Calculated properties

compound; case; theory; remark; result
O-precovered Ru(0001) (θ = 0.25 ML, hcp hollows, 2×2 structure); "reaction [C6H6N]H* + Ru(EtCp)2 → [C6H6N]Ru(EtCp)* + EtCpH (Ru(EtCp)2 = bis(ethylcyclopentadienyl)ruthenium) at a full inhibitor layer of aniline (bound by aniline → C6H6N* + ½ H2; 4.0 per nm²), at a gas pressure of 10 Pa, in a 1.76 nm² simulation cell"; transition-state theory on optB88-vdW//r2SCAN+rVV10; "not checked against measurements; from a constrained structure, not a true saddle; with estimated vibrations"; log10 k_fwd (k_fwd in s⁻¹, adsorbed reactant) at 250 °C -35.7
pristine TiN(100); "reaction Ru(cymene)(chd) → Ru(chd)* + cymene* (Ru(cymene)(chd) = (1,3-cyclohexadiene)(p-cymene)ruthenium) at a full inhibitor layer of acetic acid (bound by AcOH → C2H3O2* + ½ H2; 5.6 per nm²), less one molecule per cell,, lateral cell area: 1.78 nm²"; r2SCAN+rVV10; "not checked against measurements; from a constrained structure, not a true saddle"; "transition-state level, with the zero of energy at the separated reactants 3.98 eV; surface reaction barrier starting from the adsorbed state 5.08 eV; inhibitor-induced shift in transition-state energy (inhibited minus uninhibited surface, each at its best site) 4.16 eV"
bare Co(0001) surface; reaction Mo(NtBu)2(NMe2)2 → Mo(NtBu)(NMe2)2* + NtBu* (Mo(NtBu)2(NMe2)2 = bis(tert-butylimido)bis(dimethylamido)molybdenum), lateral cell area: 1.47 nm²; RPBE//r2SCAN+rVV10; "r2SCAN+rVV10 missed its lab check on barriers; a higher saddle may lie on the way"; "surface reaction barrier starting from the adsorbed state 0.80 eV; transition-state level, with the zero of energy at the separated reactants 2.02 eV"
silicon (100)-(2×1) surface in which every dimer carries one OH group and one hydrogen atom (OH always on the same side of the row); "HfCl4 adsorbed on a full inhibitor layer of (dimethylamino)trimethylsilane (bound by SiMe3(NMe2) + H* → SiC3H9* + C2H7N; 3.4 per nm²), lateral cell area: 1.18 nm²"; rev-vdW-DF2//r2SCAN+rVV10; not checked against measurements; molecular adsorption energy (negative if bound) -0.28 eV
bare Cu(111); "(1-ethyl-1,4-cyclohexadiene)(ethylbenzene)ruthenium adsorbed on a full inhibitor layer of pyridine (bound by pyridine → C5H4N* + ½ H2; 4.7 per nm²), 1.48 nm² cell, gas at 10 Pa"; transition-state theory on r2SCAN+rVV10; "not checked against measurements; with estimated vibrations"; log₁₀ of the equilibrium fractional surface coverage of the undissociated molecule at 250 °C, reactions excluded -9.2
bare a-HfO₂; "reaction [C6H7N]* + HfCl4 → [C6H7N]·HfCl4* at a full inhibitor layer of aniline (bound by aniline → C6H6N* + H*; 1.7 per nm²), lateral cell area: 1.19 nm²"; rev-vdW-DF2//r2SCAN+rVV10; "not checked against measurements; one patch of a glass that a learned potential made"; "E(adsorbed products) − E(separated reactants) -1.41 eV; reaction energy between isolated reactants and isolated products 1.04 eV"
bare Mo(110) surface; "H2 adsorbed on a full inhibitor layer of C6H6 (bound by C6H6 → C6H5* + ½ H2; 2.6 per nm²), lateral cell area: 1.54 nm²"; RPBE//r2SCAN+rVV10; r2SCAN+rVV10 missed its lab check on layers' densities and losses; molecular adsorption energy (negative if bound) 0.07 eV
(0001) surface of wurtzite CoO bearing 5.7 bridging OH groups per square nanometre, representing cobalt native oxide; "reaction Ru(tmm)(CO)3 → Ru(tmm)(CO)2* + CO (Ru(tmm)(CO)3 = tricarbonyl(trimethylenemethane)ruthenium) at a full inhibitor layer of butanethiol (bound by BuSH + OH* → C4H9S* + H2O; 5.7 per nm²), less one molecule per cell,, at a gas pressure of 10 Pa, in a 1.40 nm² simulation cell"; transition-state theory on rev-vdW-DF2//r2SCAN+rVV10; "not checked against measurements; a higher saddle may lie on the way; this method nearly closes the oxide's gap; with estimated vibrations"; log10 k_fwd (k_fwd in s⁻¹, adsorbed reactant) at 250 °C -20.6
a-SiO₂ with a surface OH coverage of 4.1 per nm²; "reaction O-H* + HfCl4 → O-HfCl3* + HCl at a full inhibitor layer of (dimethylamino)dimethyl(3,3,3-trifluoropropyl)silane (bound by SiMe2(C2H4CF3)(NMe2) + H* → SiC5H10F3* + C2H7N; 2.1 per nm²), at a gas pressure of 10 Pa, in a 1.45 nm² simulation cell"; transition-state theory on HSE06-D3(BJ)//r2SCAN+rVV10; "not checked against measurements; one patch of a glass that a learned potential made; the slab has a lower form; with estimated vibrations"; "kB T² d ln k/dT for the reaction from the adsorbed state at 250 °C 0.90 eV; log10 k_fwd (k_fwd in s⁻¹, adsorbed reactant) at 250 °C 4.4; log10 of the backward rate constant (s⁻¹) at 250 °C 10.9; log10 γ (γ = reaction probability per collision) at 250 °C -6.9"
bare W(110); "reaction Mo(NtBu)2(NMe2)2 → Mo(NtBu)2(NMe2)* + NMe2* (Mo(NtBu)2(NMe2)2 = bis(tert-butylimido)bis(dimethylamido)molybdenum) at a full inhibitor layer of aniline (bound by aniline → C6H6N* + ½ H2; 2.7 per nm²), 1.48 nm² cell, gas at 10 Pa"; transition-state theory on rev-vdW-DF2//r2SCAN+rVV10; "not checked against measurements; with estimated vibrations"; "base-10 logarithm of the per-site net rate in s⁻¹ at 150 °C, assuming no competing reactions -25.6; base-10 logarithm of the per-site net rate in s⁻¹ at 250 °C, assuming no competing reactions -22.0; base-10 logarithm of the per-site net rate in s⁻¹ at 350 °C, assuming no competing reactions -19.6"
a-Si₃N₄ with 4.3 NH₂/nm² and 4.3 NH/nm²; "reaction Ru(tmm)(CO)3 → Ru(tmm)(CO)2* + CO (Ru(tmm)(CO)3 = tricarbonyl(trimethylenemethane)ruthenium) at a full inhibitor layer of pinacolborane (bound by HBpin + H* → BC6H12O2* + H2; 1.7 per nm²), less one molecule per cell,, lateral cell area: 1.16 nm²"; r2SCAN+rVV10; "an unconfirmed saddle; one patch of a glass that a learned potential made; the slab has a lower form"; "Ru–N distance between the reacting atoms in the transition state 2.81 Å; Ru–C distance between the reacting atoms in the transition state 2.57 Å"
NH₂/OH/NH-terminated amorphous Si₂N₂O (1.7, 3.4 and 3.4 groups/nm², respectively); reaction O-H* + Mo(PhEt)2 → O-Mo(PhEt)(PhEt·H)* (Mo(PhEt)2 = bis(ethylbenzene)molybdenum), at a gas pressure of 10 Pa, in a 1.18 nm² simulation cell; transition-state theory on ωB97M-V//r2SCAN+rVV10; "r2SCAN+rVV10 missed its lab check on sticking probabilities; a higher saddle may lie on the way; a lower path may exist; an unconfirmed saddle; from a constrained structure, not a true saddle; its edge-sharing tetrahedra may be unusually reactive; one patch of a glass that a learned potential made; the slab has a lower form"; "kB T² d ln k/dT for the reaction from the adsorbed state at 250 °C 1.67 eV; log10 k_fwd (k_fwd in s⁻¹, adsorbed reactant) at 250 °C -4.2; log10 of the backward rate constant (s⁻¹) at 250 °C 5.6; log10 of the forward rate per site in s⁻¹ at 250 °C, ignoring the reverse reaction -8.7"
bare cubic TaN(100), distorted; "reaction [C6H5N]H* + MoO2Cl2 → [C6H5N]MoO2Cl* + HCl at a full inhibitor layer of aniline (bound by aniline → C6H6N* + ½ H2; 3.9 per nm²), 1.54 nm² cell"; rev-vdW-DF2//r2SCAN+rVV10; "not checked against measurements; from a constrained structure, not a true saddle; its electronic state is in doubt; the adsorbed precursor is ionized, so this holds only at about one per cell; the ideal slab's distortion is peculiar to this cell"; surface reaction barrier starting from the adsorbed state 2.76 eV
bare Pt(111) surface; "MoO2Cl2 adsorbed on a full inhibitor layer of acetic acid (bound by AcOH → C2H3O2* + ½ H2; 7.2 per nm²), at a gas pressure of 10 Pa, in a 1.67 nm² simulation cell"; transition-state theory on optB88-vdW//r2SCAN+rVV10; "not checked against measurements; with estimated vibrations"; log₁₀ of the equilibrium fractional surface coverage of the undissociated molecule at 400 °C, reactions excluded -8.6
amorphous WO3 with 4.1 OH per nm² (a model of tungsten's native oxide), carrying the product of O-H* + Mo(NtBu)2(NMe2)2 → O-Mo(NtBu)2(NMe2)* + HNMe2; reaction Mo(NtBu)2(NMe2)* + H2 → MoH(NtBu)2* + HNMe2, 1.46 nm² cell; r2SCAN+rVV10; "one patch of a glass that a learned potential made; the precursor's own reaction is doubtful"; "QTAIM charge of the reacting Mo atom at the transition state 2.27 e; QTAIM charge of the reacting N atom at the transition state -1.19 e"